Simulation summary

Crystal; System; Functional; Remark; Result
non-crystalline SiO2 with 4.1 surface OH groups per square nanometer; "reaction [C4H12NSi]* + Ru(cymene)(chd) → [C4H12NSi]Ru(cymene)* + chd (Ru(cymene)(chd) = (1,3-cyclohexadiene)(p-cymene)ruthenium) at a full inhibitor layer of bis(dimethylamino)dimethylsilane (bound by SiMe2(NMe2)2 + H* → SiC4H12N* + C2H7N; 2.1 per nm²), less one molecule per cell,, surface cell area 1.45 nm²"; optB88-vdW//r2SCAN+rVV10; "not checked against measurements; one patch of a glass that a learned potential made; other bonds change too; the reference layer relaxed to a lower form; the separated products may be too high; the slab has a lower form"; reaction energy (from the separated reactants to the separated products) 1.05 eV
the reaction Mo(NH2)Br* → MoBr* + NH2* on Mo/N-terminated β-Mo2N(001); -; rev-vdW-DF2; "this method puts whole depositions too far uphill; the program warned about an electronic state"; reaction energy (each species adsorbed separately) 0.70 eV
decomposition of chemisorbed or physisorbed CH3CO to surface-bound CH3C and O on Co/Si-terminated CoSi2(110); -; RPBE//rev-vdW-DF2; not checked against measurements; reaction energy (each species adsorbed separately) -1.11 eV
amorphous TiO2 with 4.1 OH per nm², carrying the product of Ru(dmbd)(CO)3 → Ru(dmbd)(CO)2* + CO; reaction Ru(dmbd)(CO)2* + H2 → RuH(CO)2(dmbd·H)* (and then RuC8H12O2 leaves to the gas), 1.46 nm² cell; r2SCAN+rVV10; "not checked against measurements; one patch of a glass that a learned potential made"; "reaction energy (from the separated reactants to the adsorbed products) -0.48 eV; reaction energy (from the separated reactants to the separated products) 0.40 eV; desorption energy of the gaseous product 0.88 eV"
SiH3CH3(a) → CH3(a) + SiH3(a), Ti5Si3(0001), Si/Ti termination; -; rev-vdW-DF2; "not checked against measurements; the program warned about an electronic state"; reaction energy (each species adsorbed separately) -0.60 eV
reaction Ti(N(CH3)2)Cp(NH)* → Ti(HN(CH3)2)CpN* on N/Ti-terminated TiN(100); -; optB88-vdW//rev-vdW-DF2; this method puts whole depositions too far uphill; reaction energy (each species adsorbed separately) 1.60 eV
isomerization of the cyclic adsorbate cyclo[CCCHCHCHCH]* to ring-opened CCHCHCHCHC* on Ru(0001); -; r2SCAN+rVV10//rev-vdW-DF2; not checked against measurements; reaction energy (each species adsorbed separately) -1.18 eV
reaction Ir(acac)* → Ir(CH3C(O)CC(CH3)O)* + H* on Ir(211); acac: acetylacetonate; RPBE//rev-vdW-DF2; this method puts whole depositions too far uphill; reaction energy (each species adsorbed separately) -0.04 eV